## triclinic C₂₂H₁₄O (#2)
r2SCAN+rVV10 results
mean atoms-in-molecules (AIM) charge on C: 0.02 e
mean atoms-in-molecules (AIM) charge on H: 0.05 e
mean atoms-in-molecules (AIM) charge on O: -1.17 e

## cubic Zr₃Pd₃Bi₄ (#220)
HSE06 results
calculated energy band gap: 0.8 eV

## monoclinic SrMg₉Ga₃ (#12)
r2SCAN results
Fermi-level DOS projected onto Sr 4d orbitals (per eV per Sr atom): 0.74
Fermi-level DOS projected onto Ga 4s orbitals (per eV per Ga atom): 0.072
Fermi-level DOS projected onto Ga 4p orbitals (per eV per Ga atom): 0.38

## Ni2CoTe3 (P21/m)
r2SCAN+rVV10 results
NN Ni–Te separation: 2.43 angstrom
NN Co–Te separation: 2.56 angstrom